First-principles data

1. rock-salt tin selenide: r²SCAN (remark: doubtful: the k-points may have missed a band edge, or a crossing of bands) computed largest energy gap near the Fermi level 0.246 eV, computed occupied-unoccupied gap 0.246 eV; vs measured: SnSe (orthorhombic distorted rock salt): band gap 0.9 eV (300 K, indirect)
2. WMo₂Cr (110) surface (space group #99), slab thickness = 4.3 Å: HSE06 DOS within ~0.2 eV of E_F 0.886 states/eV per atom
3. BaZn6Si2 (space group P4/mmm), Ag substituting for Zn (12-fold site), 1 in 24: r²SCAN (remark: doubtful) DOS within ~0.4 eV of E_F 0.229 states/eV per atom
4. Pt2Ni (space group I4/mmm), (100) surface, 5.4 Å film: N12 electron work function 5.02 eV
5. Y₂PdGa₇ (space group #99), neutral Y vacancy (next to 16 Ga), relative to the pure elements, supercell of 30 atoms: HSE06 (remark: doubtful: it includes the strain energy of another functional's geometry) energy of formation 2.86 eV
6. Sr₄Hf₃ZrO₁₂ (space group #2), N at the O position (site 6 of 6), substitution level 1/24: r²SCAN50 computed occupied-unoccupied gap 5.979 eV, total magnetization of the cell 1 μB, max. atomic spin moment m_s 0.750 μB
7. HfZrNi2Ge2 (space group Pmn21): r²SCAN ρ_calc 9.626 g/cm^3, avg. NN distance r_NN 2.511 Å, lattice constant a 3.863 Å, length of lattice vector b 6.520 Å, c-axis length 7.293 Å, mean nearest-neighbour (NN) distance of hafnium for a coordination number of 16 3.035 Å
8. Fe4Al3, (001) film, about 10 Å thick ({100} on the underlying cubic axes), with In for the outermost Al: HSE06 DOS within ~0.2 eV of E_F 0.405 states/eV per atom, spin polarisation of the electronic states near the Fermi level -12.61 %, max. atomic spin moment m_s 2.943 μB
9. LaHI2 (space group Cmcm): LDA computed energy gap 3.02 eV
10. CuInSiO₄ (space group #74), Ga at the Si position, substitution level 1/6: SCAN+rVV10 (remark: doubtful: it includes the strain energy of another functional's geometry) substitutional energy 2.58 eV
11. TiW₂AgAl₅ (010) surface (space group #42), slab thickness = 13.5 Å: PBEsol DOS within ~0.2 eV of E_F 0.703 states/eV per atom
12. elpasolite Rb₂NaErF₆, Lu at the Er position, substitution level 1/4: PBEsol0 computed largest energy gap near the Fermi level 8.108 eV, computed occupied-unoccupied gap 8.108 eV, total magnetization of the cell 9 μB, max. atomic spin moment m_s 2.956 μB
13. Zr₂InN (space group #194), W at the Zr position, substitution level 1/16: r²SCAN substitutional energy 3.11 eV
14. K₂NbRuO₆ (space group #225): PBEsol DOS within ~0.4 eV of E_F 0.483 states/eV per atom
15. Sc₂S (space group #186), Se at the S position, substitution level 1/8: PBEsol DOS within ~0.4 eV of E_F 0.939 states/eV per atom
16. Hf₃Zr₃MnSn₂ (space group #157), neutral interstitial Sn, relative to the pure elements, supercell of 27 atoms: PBEsol energy of formation 2.96 eV